DFT results

## polar o-Hf$_{0.5}$Zr$_{0.5}$O$_2$ with 9.38% of the cations replaced by Sr and 4.69% of the O sites left vacant as compensation, unstressed, disorder represented by a single Zr$_{15}$Hf$_{14}$Sr$_3$O$_{61}$ quasirandom cell
DFT-PBEsol results
tr(ε^S)/3 (static, relative): 25.5
static k value along the long a-axis at fixed strain: 22.4
constant-strain static dielectric constant, b-axis component: 26.0
polar-axis (c) static dielectric constant, strain-clamped: 28.1